compound & symmetry & system & theory & remark & result \\
\hline
Mo₁₂PtGe₃ & Pmmm, no. 47 & neutral vacancy on the Ge sublattice (site 2 of 2), 32-atom cell, chemical potentials of the pure elements & DFT (r2SCAN) & - & E_f 3.35 eV \\
ZrPd₄Zn₅(110) slab & P4/mmm, no. 123 & 8.7 Å slab & hybrid DFT (HSE06) & - & work function Φ 4.38 eV \\
TiTa₂Nb₅C₄ & P3m1, no. 156 & Sc-on-Ti substitution, sublattice concentration 1/4 & DFT (r2SCAN) & - & a 3.121 angstrom; cell parameter along the c axis 19.92 angstrom; avg. dopant–NN distance (3 neighbors) 2.269 angstrom; per-atom volume change ΔV/V0 0.736 % \\
Zr₂InN MAX phase & - & - & TASK & - & mean density of states in a window of roughly ±0.4 eV centred on EF 0.368 states/eV per atom \\
VZnCd2Ga3 & C2/m & - & DFT (PBEsol) & - & compression modulus 94 GPa \\
Ag₂SnTe₃(110) slab & Cmc2₁, no. 36 & 20.2 Å slab & hybrid DFT (HSE06) & - & CBM depth below vacuum 4.37 eV \\
AuHS & Aem2, no. 39 & ultrathin sheet, thickness of 2 layers & HSE12 & - & ionization potential (IP) 5.55 eV \\
PtAu2 & I4/mmm & neutral Pt interstitial, 27-atom cell & hybrid DFT (HSE06) & doubtful & mean density of states in a window of roughly ±0.4 eV centred on EF 0.382 states/eV per atom \\
Au2In3Sb & P-4m2 & Ga substituting for Au, 1 in 8 & OFR2 & - & mean density of states in a window of roughly ±0.4 eV centred on EF 0.378 states/eV per atom \\
Ba₂PdPH(010) slab & P2₁/m, no. 11 & 6.6 Å slab & EV93 & - & calculated electronic band gap 0.76 eV \\
Hf₃Si & Pm3̄n, no. 223 & Zr-on-Hf substitution, sublattice concentration 1/24 & rev-vdW-DF2 & - & mean density of states in a window of roughly ±0.4 eV centred on EF 1.085 states/eV per atom \\
Be2Hg2STe3 & Pmm2 & - & DFT (r2SCAN) & - & calculated largest gap near EF 0.532 eV; calculated E_gap (HOMO-LUMO) 0.532 eV \\